{"compound": "Ba2Ca(BO3)2", "space_group": "C2/m, #12", "system": "conduction-band electrons", "method": "HSE06 with spin–orbit coupling", "Seebeck coefficient at 900 K (doping 1e+18 per cm³) [μV/K]": -611, "Seebeck coefficient at 900 K (doping 1e+19 per cm³) [μV/K]": -414, "Seebeck coefficient at 900 K (doping 1e+20 per cm³) [μV/K]": -223, "Seebeck coefficient at 900 K (doping 1e+21 per cm³) [μV/K]": -78}